Hg(In) (site 1 of 3) in ordered In1.5Al0.5S3 [R3] (substituted fraction x = 1/9) was studied in r2SCAN meta-GGA (remark: doubtful: the moment doesn't fit the electron count, so bands are partly filled on this k-mesh), where its net spin magnetisation per cell equals 0.767 μB and its highest spin magnetic moment among all atomic sites equals 0.127 μB.
Zn substituting for Ga in Ti2Ga [P63/mmc] (1 in 12) was studied in DFT (PBEsol) (remark: doubtful: it includes the strain energy of another functional's geometry), where its substitutional energy equals 1.00 eV.